DFT results

PBEsol, with HSE06's band energies gives Sr$_{2}$OBr$_{2}$ (Ibam, No. 72) (carriers: electrons) an electron mobility from full matrix elements, along the best axis of 48 cm²/(V s), a weighted electron mobility, the mobility times the density-of-states mass to the power 3/2 of 8 cm²/(V s), a momentum relaxation time of electrons of 8 fs, an acoustic phonons' share of the electrons' resistance, to the nearest 5% of 0.0 % and an electrons' density-of-states mass on HSE06's bands of 0.35 mₑ.
PBEsol, with HSE06's band energies predicts that KMgP (P4/nmm) (carriers: electrons) has an electron mobility from full matrix elements, along the best axis of 230 cm²/(V s), an electron mobility in the basal plane, where the crystal is tetragonal, trigonal or hexagonal of 230 cm²/(V s), an electron mobility along c, where the crystal is tetragonal, trigonal or hexagonal of 180 cm²/(V s), a weighted electron mobility, the mobility times the density-of-states mass to the power 3/2 of 23 cm²/(V s), a momentum relaxation time of electrons of 29 fs and a size of the Seebeck coefficient with 10¹⁸ electrons per cm³, by that model of 270 μV/K.
PBEsol, with HSE06's band energies predicts that BiPbTeI$_{3}$ (P3m1, No. 156) (carriers: electrons) has an electron mobility from full matrix elements, along the best axis of 130 cm²/(V s), an electron mobility in the basal plane of 130 cm²/(V s), an electron mobility along c, where the crystal is tetragonal, trigonal or hexagonal of 9 cm²/(V s), a weighted electron mobility, the mobility times the density-of-states mass to the power 3/2 of 47 cm²/(V s), a momentum relaxation time of electrons of 22 fs and a size of the Seebeck coefficient with 10¹⁸ electrons per cm³, by that model of 430 μV/K.
PBEsol, with HSE06's band energies gives SmLiS$_{2}$ (R$\bar{3}$m, No. 166) (carriers: both) an electron mobility from full matrix elements, along the best axis of 83 cm²/(V s), an electron mobility in the basal plane, where the crystal is tetragonal, trigonal or hexagonal of 83 cm²/(V s), an electron mobility along c, where the crystal is tetragonal, trigonal or hexagonal of 68 cm²/(V s), a weighted electron mobility, the mobility times the density-of-states mass to the power 3/2 of 89 cm²/(V s), a momentum relaxation time of electrons of 20 fs and a size of the Seebeck coefficient with 10¹⁸ electrons per cm³, by that model of 460 μV/K.
PBEsol, with HSE06's band energies predicts that CaSnB$_{2}$O$_{6}$ (R$\bar{3}$, No. 148) (carriers: electrons) has an electron mobility from full matrix elements, along the best axis of 43 cm²/(V s), an electron mobility in the basal plane, where the crystal is tetragonal, trigonal or hexagonal of 43 cm²/(V s), an electron mobility along c, where the crystal is tetragonal, trigonal or hexagonal of 21 cm²/(V s), a weighted electron mobility, the mobility times the density-of-states mass to the power 3/2 of 22 cm²/(V s), a momentum relaxation time of electrons of 15 fs and a size of the Seebeck coefficient with 10¹⁸ electrons per cm³, by that model of 400 μV/K.
PBEsol, with HSE06's band energies gives Mg$_{2}$CaSb$_{2}$ (P$\bar{3}$m1, No. 164) (carriers: electrons) an electron mobility from full matrix elements, along the best axis of 200 cm²/(V s), an electron mobility in the basal plane, where the crystal is tetragonal, trigonal or hexagonal of 200 cm²/(V s), an electron mobility along c, where the crystal is tetragonal, trigonal or hexagonal of 67 cm²/(V s), a weighted electron mobility, the mobility times the density-of-states mass to the power 3/2 of 150 cm²/(V s), a momentum relaxation time of electrons of 27 fs and a size of the Seebeck coefficient with 10¹⁸ electrons per cm³, by that model of 460 μV/K.
PBEsol, with HSE06's band energies predicts that SnZnK$_{2}$ (Cmcm, No. 63) (carriers: electrons) has an electron mobility from full matrix elements, along the best axis of 83 cm²/(V s), a weighted electron mobility, the mobility times the density-of-states mass to the power 3/2 of 53 cm²/(V s), a momentum relaxation time of electrons of 21 fs, a size of the Seebeck coefficient with 10¹⁸ electrons per cm³, by that model of 480 μV/K, an acoustic phonons' share of the electrons' resistance, to the nearest 5% of 0.0 % and an electrons' density-of-states mass on HSE06's bands of 0.99 mₑ.
PBEsol, with HSE06's band energies gives LiSe2Sm (R-3m) (carriers: both) an electron mobility from full matrix elements, along the best axis of 82 cm²/(V s), an electron mobility in the basal plane, where the crystal is tetragonal, trigonal or hexagonal of 82 cm²/(V s), an electron mobility along c, where the crystal is tetragonal, trigonal or hexagonal of 68 cm²/(V s), a weighted electron mobility, the mobility times the density-of-states mass to the power 3/2 of 81 cm²/(V s), a momentum relaxation time of electrons of 18 fs and a size of the Seebeck coefficient with 10¹⁸ electrons per cm³, by that model of 460 μV/K.